{"formula": "hexagonal WN", "sg": "P6̄m2", "xc": "GGA-PBEsol", "formation energy [eV/atom]": -0.28, "expt.": "formation enthalpy -24.5 kJ/mol, or -0.127 eV/atom (δ, WC-type, 298 K)"}
{"formula": "monoclinic NbMo₃N₄", "sg": "P2/m", "case": "at the lattice parameters of HfMo₃N₄", "xc": "WC", "density of states within about 0.2 eV of the Fermi level [states/eV per atom]": 0.488}
{"formula": "orthorhombic ordered Sn₀.₇₅Ge₀.₂₅O₂", "sg": "Immm", "case": "uniaxial strain ∥ [010]: -0.75%", "xc": "GGA-PBE", "volume [Å³/atom]": 11.8}
{"formula": "In2GaSb3", "sg": "Imm2", "case": "+0.8% uniaxial strain along [010]", "xc": "PET-MAD-S 1.6 (machine-learned potential)", "volume [Å³/atom]": 33.0}
{"formula": "monoclinic SnWS₅", "sg": "C2", "case": "+4.5% shear deformation between [010] and [100]", "xc": "GGA-PBE", "remark": "doubtful: the cells may differ in a second way, such as a distortion that only some of them made, so their differences needn't come from the stated change", "electron effective mass [m_e]": 0.64}
{"formula": "cubic Ca₂LiGe", "sg": "F4̄3m", "xc": "GGA-PBEsol", "volume [Å³/atom]": 23.2}
{"formula": "Mg3ZnS4", "sg": "Pm-3m", "xc": "GGA-PBE", "density [g/cm³]": 3.156, "mean distance to the nearest neighbour [Å]": 2.598, "lattice constant a [Å]": 5.195, "mean distance from the Zn site to its 6 nearest neighbours [Å]": 2.598}
{"formula": "rhombohedral Y₂FeAl₃", "sg": "R3̄m", "xc": "optB88-vdW", "magnetic moment [μB/atom]": 0.34}
{"formula": "cubic WNbMo₂", "sg": "Fm3̄m", "xc": "GGA-PBE", "density [g/cm³]": 11.90, "mean distance to the nearest neighbour [Å]": 2.769, "lattice constant a [Å]": 6.395, "mean distance from the W site to its 8 nearest neighbours [Å]": 2.769}
{"formula": "rutile-type FeF₂", "xc": "r²SCAN", "lattice constant a [Å]": 4.647, "lattice constant c [Å]": 3.330, "density [g/cm³]": 4.333, "shortest distance from Fe to its first shell of neighbours [Å]": 1.976, "longest distance from Fe to its first shell of neighbours [Å]": 2.119, "expt.": "a = 4.694, c = 3.31 Å (rutile), density 4.28 g/cm³ (rutile)"}
{"formula": "trigonal MnFe₂Ni", "sg": "P3m1", "xc": "SevenNet-0 (machine-learned potential)", "bulk modulus [GPa]": 242}
{"formula": "trigonal Ga₄NAs₃", "sg": "P3m1", "xc": "GGA-PBE", "density of states within about 0.2 eV of the Fermi level [states/eV per atom]": 0.088}
{"formula": "trigonal TiSSe", "sg": "P3̄m1", "xc": "rev-vdW-DF2", "volume [Å³/atom]": 20.5}
{"formula": "orthorhombic SrCaZr₂O₆", "sg": "Cmmm", "xc": "PBE+U", "hole mass (harmonic mean over directions) [m_e]": 1.288}
{"formula": "trigonal HfZrSnS₆", "sg": "P3m1", "case": "under biaxial strain of -2% in the (0001) plane", "xc": "rev-vdW-DF2", "theoretical smallest direct gap [eV]": 1.348}
{"formula": "cubic Laves phase YCo2", "sg": "Fd-3m", "xc": "CHGNet 0.3.0 (machine-learned potential)", "remark": "without LO-TO splitting", "highest zone-center phonon [cm-1]": 136}